Computed values

| crystal | symmetry | case | theory | remark | volume [Å³/atom] |
|---|---|---|---|---|---|
| Al3As2Sb | I-4m2 | - | HSEsol | - | 24.5 |
| InCd2NaSe4 | I-42m | - | PET-MAD-S 1.6 (machine-learned potential) | - | 29.6 |
| V5Ti | P2/m | - | PBEsol | - | 13.5 |
| CdPb2I6 | P-31m | at 1.5 GPa | CHGNet 0.3.0+D3(BJ) (machine-learned potential) | doubtful: it relaxed to a cell whose proportions differ from the given one's by over 8% | 36.4 |